DFT (r2SCAN) predicts that Rh2Ca2Sb (C2/c, No. 15) has a density of states within about 0.2 eV of the Fermi level of 0.292 states/eV per atom.
DFT (PBEsol) gives Ni4PdLa2Sb3 (P-4m2, No. 115) a density of states within about 0.4 eV of the Fermi level of 0.695 states/eV per atom.